| formula | symmetry | case | method | remark | result |
|---|---|---|---|---|---|
| 3C-SiC | F-43m | Ni on C's site, neutral, 1e20 defects/cm³ | r²SCAN + T-matrix and Boltzmann transport | this method missed its lab check; may not be converged in the phonon mesh | phonon thermal conductivity at 300 K with mean free paths limited to 20 nm by boundary scattering 26.0 W m⁻¹ K⁻¹; phonon thermal conductivity at 300 K with mean free paths limited to 100 nm by boundary scattering 49.0 W m⁻¹ K⁻¹; phonon thermal conductivity at 300 K with mean free paths limited to 1000 nm by boundary scattering 69.1 W m⁻¹ K⁻¹ |
| C | Fd-3m | Al on C's site, charge -1, no free-carrier scattering | HSE06 (partly with r²SCAN force constants) + T-matrix and Boltzmann transport | the same calculation in r2SCAN missed its lab check on dopants that give free carriers | κ_lat(300 K) at a defect concentration of 1×10¹⁷ cm⁻³ 2600 W m⁻¹ K⁻¹; κ_lat(300 K) at a defect concentration of 1×10¹⁸ cm⁻³ 2450 W m⁻¹ K⁻¹; k_L (300 K, defect conc. 1e19 cm⁻³) 1800 W m⁻¹ K⁻¹; phonon thermal conductivity at 300 K and a defect density of 1 × 10²⁰ cm⁻³ 870 W m⁻¹ K⁻¹; κ_ph (T = 300 K, n_def = 1 × 10²¹ cm⁻³) 346 W m⁻¹ K⁻¹ |
| rhombohedral ZnInGaO₄ | R3m | H interstitial (Hᵢ), ordered model, charge +1, no free-carrier scattering, 1e20 defects/cm³, averaged over directions | PBEsol (partly with r²SCAN force constants) + T-matrix and Boltzmann transport | the same calculation in r2SCAN missed its lab check on dopants that give free carriers; the defect's scattering is probably a little low; the real, disordered material conducts heat much less well; rough, as an atom is too loosely held to be harmonic | phonon thermal conductivity at 300 K with mean free paths limited to 20 nm by boundary scattering 4.60 W m⁻¹ K⁻¹; phonon thermal conductivity at 300 K with mean free paths limited to 100 nm by boundary scattering 7.27 W m⁻¹ K⁻¹; phonon thermal conductivity at 300 K with mean free paths limited to 1000 nm by boundary scattering 11.5 W m⁻¹ K⁻¹ |